Q: What does optB88-vdW give for MgCd₂Hg₂Te₅ (R3m) (remark: doubtful: it includes the strain energy of another functional's geometry)?
A: The E_form is -0.4 eV/atom.

Q: What does DFT (PBEsol) give for In₃Al₃N₂As₄ (P3m1)?
A: The cell volume per atom is 21 Å3/atom.

Q: What does MACE-MPA-0 (machine-learned potential) give for Rh₂Co₃ (I4/mmm) (pressure: 6 GPa)?
A: The cell volume per atom is 12 Å3/atom.

Task: estimate the MS0 result for niobium(V) chloride (P6₃/mmc) (remark: doubtful: it includes the strain energy of another functional's geometry).
Answer: E_form -1.3 eV/atom
As measured, NbCl5 (monoclinic, C2/m) has a formation enthalpy of -797.5 kJ/mol (298 K).

Task: estimate the BLYP result for TlFeCl₆ (R3̄) (parallel spins).
Answer: cell volume per atom 28 Å3/atom

Q: What does BEEF-vdW give for ZrMnRhGe (F4̄3m)?
A: The cell volume per atom is 15 Å3/atom.

Task: estimate the DFT (PBEsol) result for MgSnF6 (P-31c) (remark: doubtful).
Answer: hole effective mass (harmonic mean over directions) 5.529 m_0

Q: What does hybrid DFT (HSE06) give for CsCrTe₂ (R3m) (-0.5% biaxial strain parallel to (0001))?
A: The theoretical E_gap is 1.0 eV.

Q: What does r2SCAN+D3(BJ) give for BiBr3 (P21/c) (+1% uniaxial strain along [010])?
A: The theoretical E_gap is 3.1 eV.

Task: estimate the optB88-vdW result for Ag₄Co (Ibam) (ε_[100] = +0.75%, uniaxial).
Answer: magnetic moment per atom 0.3 μB per atom

Q: What does hybrid DFT (HSE06) give for Sc₅Pt₄In (P4/mmm) (remark: doubtful)?
A: The density of states within about 0.2 eV of the Fermi energy is 0.351 states/eV per atom.

Task: estimate the HISS result for RbIBr (Cm) (remark: doubtful).
Answer: conduction-band effective mass 0.42 m_0

Task: estimate the DFT (r2SCAN) result for MnPd₈ (I4/mmm) (↑↓↑↓ spin stacking of (110) planes).
Answer: theoretical E_gap 0.0 eV

Q: What does r2SCAN-L give for Ni₅Sn (Cmmm) (remark: doubtful: it includes the strain energy of another functional's geometry)?
A: The E_form is -0.1 eV/atom.

Q: What does DFT (r2SCAN) give for TaHf₂P₃ (Immm) (pressure: 3 GPa)?
A: The density of states within about 0.2 eV of the Fermi energy is 0.482 states/eV per atom.

Q: What does DFT (r2SCAN) give for W₈Pt (I4/mmm)?
A: The density ρ is 19.23 g/cm3, the mean nearest-neighbour distance is 2.717 Å, the length of lattice vector a is 9.444 Å, the unit-cell edge length c is 3.226 Å and the average distance from the W site to its first coordination shell is 2.860 Å.

Q: What does sX-LDA give for hexagonal diamond elemental silicon?
A: The theoretical minimum vertical band gap is 1.276 eV and the hole effective mass (harmonic mean over directions) is 0.253 m_0.
In experiments on Si (Fd-3m), the smallest direct gap is 3.4 eV (298 K, at Γ) and the hole mass is 0.49 m_e (300 K).

Q: What does r2SCAN+rVV10 give for CrRhPd₆ (P4/mmm) (-1% biaxial strain parallel to (110)) (remark: doubtful)?
A: The magnetic moment per atom is 0.0 μB per atom.

Q: What does r2SCAN+D3(BJ) give for HfZr₂S₃Se₃ (Cm) (-0.8% biaxial strain parallel to (001))?
A: The hole effective mass (harmonic mean over directions) is 0.320 m_0, the energy difference ΔE with respect to the unstrained lattice is 1.610 meV per atom and the average in-plane normal stress (+ tensile, − compressive) is -1.288 GPa.

Q: What does DFT (PBEsol) give for FeCo5Li2 (I4/mmm) (-2.4% uniaxial strain along [100])?
A: The magnetic moment per atom is 1.2 μB per atom.

Q: What does DFT (LDA) give for Li₄NI (P4/nmm)?
A: The E_form is -0.7 eV/atom.

Task: estimate the DFT (r2SCAN) result for HfZr₃O₈ (C2/m) (remark: doubtful).
Answer: conduction-band effective mass 0.81 m_0

Task: estimate the DFT (r2SCAN) result for YRh₂P₂ (P4/nmm) (ε_[001] = +2%, uniaxial).
Answer: density of states within about 0.2 eV of the Fermi energy 0.447 states/eV per atom, energy difference ΔE with respect to the unstrained lattice 2.963 meV per atom and axial stress under uniaxial loading (tensile positive) 3.057 GPa

Q: What does vdW-DF3-opt2 give for Ba₂Ag₃Se₂Te₂ (I4/mmm)?
A: The density of states within about 0.2 eV of the Fermi energy is 0.139 states/eV per atom.

Q: What does PET-OMat-S (machine-learned potential) give for Pt₇Co (Fm3̄m) (remark: without LO-TO splitting)?
A: The top zone-centre optical mode is 194 cm-1.

Task: estimate the vdW-DF3-opt1 result for Sr₂Mg₂ZnCu₃Si₄ (Cm).
Answer: E_form -0.3 eV/atom

Task: estimate the DFT (PBEsol) result for Fe7GaAl4 (P-3m1).
Answer: magnetic moment per atom 1.0 μB per atom

Q: What does DFT (PBEsol) give for Mn₄CoNi₃ (Fmm2)?
A: The theoretical E_gap is 0.0 eV.

Q: What does DFT (r2SCAN) give for Ba₄HgPb₂ (R3̄m) (with the lattice vectors of Sr₄HgPb₂)?
A: The mean nearest-neighbour distance is 3.491 Å and the average distance from the Ba site to its first coordination shell is 3.503 Å.

Q: What does optPBE-vdW give for KNbS₃ (Amm2) (ε_[001] = -1.2%, uniaxial) (remark: doubtful: it relaxed to a cell whose proportions differ from the given one's by over 8%)?
A: The energy difference ΔE with respect to the unstrained lattice is 0.131 meV per atom and the axial stress under uniaxial loading (tensile positive) is -0.096 GPa.

Task: estimate the PET-OMat-S (machine-learned potential) result for Hg3Be2Se4Te (R3m).
Answer: E_form -0.2 eV/atom

Task: estimate the DFT (LDA) result for YCrPd₆ (P4/mmm) (remark: not the ground state).
Answer: density of states within about 0.2 eV of the Fermi energy 1.021 states/eV per atom, spin polarization ratio near the Fermi energy 47.82 %, G_VRH 68.72 GPa, Young's modulus (Voigt–Reuss–Hill average) 183.0 GPa, elastic constant C11 233.8 GPa and elastic constant C12 157.3 GPa